According to AMSET without the carriers' screening of phonons (r2SCAN's bands fitted to HSE06's, with spin-orbit coupling), ZnMgSeS [P3m1] has a fraction of electron scattering due to polar phonons in the pure crystal at 900 K of 96 %, a thermoelectric power factor (PF) anisotropy ratio, best/worst axis, with electron doping optimised for the best axis (AMSET, T = 900 K) of 1.4, a peak n-type thermoelectric power factor S²σ at 900 K along the most favorable axis, from AMSET of 4.4 μW/(cm K²), a σ (AMSET, ne = 10¹⁹ cm⁻³, T = 900 K) of 63 S/cm and an electron mobility at n = 10¹⁹ cm⁻³ and 900 K (AMSET) of 39 cm2/V·s.
At the AMSET without the carriers' screening of phonons (r2SCAN's bands fitted to HSE06's, with spin-orbit coupling) level, ilmenite-type VCuO3 [R-3] shows a fraction of electron scattering due to polar phonons in the pure crystal at 900 K of 90 %, a thermoelectric power factor (PF) anisotropy ratio, best/worst axis, with electron doping optimised for the best axis (AMSET, T = 900 K) of 2.8, a peak n-type thermoelectric power factor S²σ at 900 K along the most favorable axis, from AMSET of 9.5 μW/(cm K²), a σ (AMSET, ne = 10¹⁹ cm⁻³, T = 900 K) of 1 S/cm and an electron mobility at n = 10¹⁹ cm⁻³ and 900 K (AMSET) of 1 cm2/V·s.
According to AMSET without the carriers' screening of phonons (r2SCAN's bands fitted to HSE06's, with spin-orbit coupling), In4Se3S [P63mc] has a fraction of electron scattering due to polar phonons in the pure crystal at 900 K of 93 %, a thermoelectric power factor (PF) anisotropy ratio, best/worst axis, with electron doping optimised for the best axis (AMSET, T = 900 K) of 1.3, a peak n-type thermoelectric power factor S²σ at 900 K along the most favorable axis, from AMSET of 5.4 μW/(cm K²), a σ (AMSET, ne = 10¹⁹ cm⁻³, T = 900 K) of 122 S/cm and an electron mobility at n = 10¹⁹ cm⁻³ and 900 K (AMSET) of 76 cm2/V·s.
At the AMSET without the carriers' screening of phonons (r2SCAN's bands fitted to HSE06's, with spin-orbit coupling) level, ZnMg4Se5 [R3m] shows a fraction of electron scattering due to polar phonons in the pure crystal at 900 K of 95 %, a thermoelectric power factor (PF) anisotropy ratio, best/worst axis, with electron doping optimised for the best axis (AMSET, T = 900 K) of 7.9, a peak n-type thermoelectric power factor S²σ at 900 K along the most favorable axis, from AMSET of 4.1 μW/(cm K²), a σ (AMSET, ne = 10¹⁹ cm⁻³, T = 900 K) of 45 S/cm and an electron mobility at n = 10¹⁹ cm⁻³ and 900 K (AMSET) of 28 cm2/V·s.
According to AMSET without the carriers' screening of phonons (r2SCAN's bands fitted to HSE06's, with spin-orbit coupling), BaTe3O7 [P21/c] has a fraction of electron scattering due to polar phonons in the pure crystal at 900 K of 96 %, a thermoelectric power factor (PF) anisotropy ratio, best/worst axis, with electron doping optimised for the best axis (AMSET, T = 900 K) of 7.3, a peak n-type thermoelectric power factor S²σ at 900 K along the most favorable axis, from AMSET of 2.3 μW/(cm K²), a σ (AMSET, ne = 10¹⁹ cm⁻³, T = 900 K) of 1 S/cm and an electron mobility at n = 10¹⁹ cm⁻³ and 900 K (AMSET) of 0.0 cm2/V·s.
According to AMSET without the carriers' screening of phonons (r2SCAN's bands fitted to HSE06's, with spin-orbit coupling), BeZnSe2 [I-42d] has a fraction of electron scattering due to polar phonons in the pure crystal at 900 K of 96 %, a thermoelectric power factor (PF) anisotropy ratio, best/worst axis, with electron doping optimised for the best axis (AMSET, T = 900 K) of 1.5, a peak n-type thermoelectric power factor S²σ at 900 K along the most favorable axis, from AMSET of 23.7 μW/(cm K²), a σ (AMSET, ne = 10¹⁹ cm⁻³, T = 900 K) of 36 S/cm and an electron mobility at n = 10¹⁹ cm⁻³ and 900 K (AMSET) of 22 cm2/V·s.
At the AMSET without the carriers' screening of phonons (r2SCAN's bands fitted to HSE06's, with spin-orbit coupling) level, GaS2 [P-1] (temperature: 900, bands: hse06, carriers: electrons, doping: 19) shows a fraction of electron scattering due to polar phonons in the pure crystal at 900 K of 73 %, a Fröhlich scattering rate for electrons in the pristine material at 900 K of 344.2 per ps, a σ (AMSET, ne = 10¹⁹ cm⁻³, T = 900 K) of 10 S/cm and a thermoelectric power from AMSET for 10¹⁹ electrons/cm³ at 900 K of -476 μV/K.
According to AMSET without the carriers' screening of phonons (r2SCAN's bands fitted to HSE06's, with spin-orbit coupling), SnBe2GeP4 [I-4] has a fraction of electron scattering due to polar phonons in the pure crystal at 900 K of 90 %, a thermoelectric power factor (PF) anisotropy ratio, best/worst axis, with electron doping optimised for the best axis (AMSET, T = 900 K) of 1.3, a peak n-type thermoelectric power factor S²σ at 900 K along the most favorable axis, from AMSET of 73.3 μW/(cm K²), a σ (AMSET, ne = 10¹⁹ cm⁻³, T = 900 K) of 66 S/cm and an electron mobility at n = 10¹⁹ cm⁻³ and 900 K (AMSET) of 41 cm2/V·s.
According to AMSET without the carriers' screening of phonons (r2SCAN's bands fitted to HSE06's, with spin-orbit coupling), Lu2TeO6 [P42/mnm] has a fraction of electron scattering due to polar phonons in the pure crystal at 900 K of 97 %, a thermoelectric power factor (PF) anisotropy ratio, best/worst axis, with electron doping optimised for the best axis (AMSET, T = 900 K) of 1.2, a peak n-type thermoelectric power factor S²σ at 900 K along the most favorable axis, from AMSET of 2.7 μW/(cm K²), a σ (AMSET, ne = 10¹⁹ cm⁻³, T = 900 K) of 4 S/cm and an electron mobility at n = 10¹⁹ cm⁻³ and 900 K (AMSET) of 3 cm2/V·s.
At the AMSET without the carriers' screening of phonons (r2SCAN's bands fitted to HSE06's, with spin-orbit coupling) level, CaWO4 [I41/a] shows a fraction of electron scattering due to polar phonons in the pure crystal at 900 K of 98 %, a thermoelectric power factor (PF) anisotropy ratio, best/worst axis, with electron doping optimised for the best axis (AMSET, T = 900 K) of 1.7, a peak n-type thermoelectric power factor S²σ at 900 K along the most favorable axis, from AMSET of 1.4 μW/(cm K²), a σ (AMSET, ne = 10¹⁹ cm⁻³, T = 900 K) of 0.00 S/cm and an electron mobility at n = 10¹⁹ cm⁻³ and 900 K (AMSET) of 0.0 cm2/V·s.
According to AMSET without the carriers' screening of phonons (r2SCAN's bands fitted to HSE06's, with spin-orbit coupling), B3 ZnO has a fraction of electron scattering due to polar phonons in the pure crystal at 900 K of 92 %, a thermoelectric power factor (PF) anisotropy ratio, best/worst axis, with electron doping optimised for the best axis (AMSET, T = 900 K) of 1.0, a peak n-type thermoelectric power factor S²σ at 900 K along the most favorable axis, from AMSET of 3.5 μW/(cm K²), a σ (AMSET, ne = 10¹⁹ cm⁻³, T = 900 K) of 40 S/cm and an electron mobility at n = 10¹⁹ cm⁻³ and 900 K (AMSET) of 25 cm2/V·s.
At the AMSET without the carriers' screening of phonons (r2SCAN's bands fitted to HSE06's, with spin-orbit coupling) level, Zn2CdMg2Te5 [I-4m2] shows a fraction of electron scattering due to polar phonons in the pure crystal at 900 K of 95 %, a thermoelectric power factor (PF) anisotropy ratio, best/worst axis, with electron doping optimised for the best axis (AMSET, T = 900 K) of 1.5, a peak n-type thermoelectric power factor S²σ at 900 K along the most favorable axis, from AMSET of 4.9 μW/(cm K²), a σ (AMSET, ne = 10¹⁹ cm⁻³, T = 900 K) of 97 S/cm and an electron mobility at n = 10¹⁹ cm⁻³ and 900 K (AMSET) of 60 cm2/V·s.